Task: estimate the HSE06 on r2SCAN+rVV10 geometries result for polar Pca2₁ Hf₀.₅Zr₀.₅O₂ with cation-site fractions of 6.25% Ca and 6.25% W (stress-free, one quasi-random Hf14Zr14Ca2W2O64 cell) (remark: not checked against measurements).
Answer: calculated VBM–CBM gap (counting any defect levels) 4.0 eV

Task: estimate the DFT (r2SCAN) result for rhenium at the gallium position in monoclinic InGaZnO₄ (#10) (with its cations ordered, net spin 1 μB at charge +3 and 2 μB at charge +2) (remark: such barriers missed their lab check, and real ones can be far lower).
Answer: Marcus electron-capture barrier, q = +3 0.07 eV, classical h⁺ capture barrier (CCD curve crossing, q_initial = +2) 0.05 eV and hole capture barrier from Marcus theory (initial charge state +2) 0.05 eV

Q: What does r2SCAN + Boltzmann transport with a constant mean free path give for hexagonal YPdZn (#189) (r2SCAN structure) (remark: this method missed its lab check; so anisotropic that a polycrystal's value can lie far from the mean)?
A: The 295 K Hall concentration (unsigned, from the mean Hall coefficient) is 5.01 ×10²² cm⁻³ and the μH/λ at 295 K (mean free path λ in nm) is 0.870 cm²/(V s).

Task: estimate the r2SCAN molecular dynamics result for one impact of a neutral 15 eV He atom on bare W(100) (incident along the normal, on a line that passes 1.08 Å from W at the top and 1.44 Å from W 1.5 Å below the top, slab at 0 K, depths below the host's highest atom, negative above it) (remark: one trajectory, not a mean).
Answer: distance between the projectile and the closest atom at time 0.5 fs 3.49 Å, distance between the projectile and the closest atom at time 2.9 fs 2.88 Å, distance between the projectile and the closest atom at time 5.3 fs 2.29 Å, distance between the projectile and the closest atom at time 7.8 fs 1.75 Å, distance between the projectile and the closest atom at time 10.5 fs 1.35 Å and distance between the projectile and the closest atom at time 13.6 fs 1.52 Å